{"formula": "Co2PtPd", "sg": "Pmmm", "xc": "DFT-PBEsol", "magnetic moment [μB per atom]": 1.10}
{"formula": "Li2MnSiSe4", "sg": "I-42m", "xc": "r²SCANh", "magnetic moment [μB per atom]": 0.62}
{"formula": "Mn3CuAl4", "sg": "Pmmm", "xc": "DFT (LDA)", "magnetic moment [μB per atom]": 0.60}
{"formula": "CrBiTe2", "sg": "R-3m", "case": "at 3 GPa", "xc": "DFT (r2SCAN)", "magnetic moment [μB per atom]": 0.00}
{"formula": "Mn2CrSnS6", "sg": "R3", "xc": "r²SCAN+rVV10", "magnetic moment [μB per atom]": 1.20}
{"formula": "MnAu2In", "sg": "Pmmm", "xc": "DFT (LDA)", "magnetic moment [μB per atom]": 0.00}
{"formula": "Mn4FeGa", "sg": "C2/m", "xc": "optPBE-vdW", "remark": "doubtful", "magnetic moment [μB per atom]": 0.46}
{"formula": "La2MnFe3As4", "sg": "P-4m2", "xc": "DFT (r2SCAN)", "remark": "not the ground state", "magnetic moment [μB per atom]": 0.98}
{"formula": "MnZn", "sg": "P4/mmm", "xc": "r²SCAN+SOC", "magnetic moment [μB per atom]": 1.85}
{"formula": "Fe3CoMn2", "sg": "C2/m", "case": "+0.8% biaxial strain in the (001) plane", "xc": "DFT (r2SCAN)", "magnetic moment [μB per atom]": 2.55}
{"formula": "BaLaFeTaO6", "sg": "I-4", "xc": "r²SCAN-L", "magnetic moment [μB per atom]": 0.40}
{"formula": "LiFeBr2I2", "sg": "C2", "case": "+0.75% biaxial strain in the (001) plane", "xc": "HSEsol", "magnetic moment [μB per atom]": 0.00}